{"compound": "tetragonal GaZnSr4", "space_group": "P4/mmm", "method": "r²SCAN+rVV10", "reflectance (450 nm) [%]": 47, "reflectance (550 nm) [%]": 65, "reflectance (633 nm) [%]": 67, "reflectance (650 nm) [%]": 66}